With DFT (r2SCAN), we obtain for an O atom (bonded to 3 In and 1 Zn; 2.76 Å from the defect) at an O vacancy (charge 0; the missing O was bonded to 3 In; nearest metals In at 1.8 Å, In at 2.3 Å, In at 2.3 Å, Ga at 3.6 Å and Zn at 3.6 Å) in low-density a-InGaZnO₄ (ρ = 5.53 g/cm³) (remark: such values missed their lab check; a learned potential made the glass) a quadrupole coupling C_Q of ¹⁷O of 3.23 MHz and a field-gradient asymmetry η of 0.45.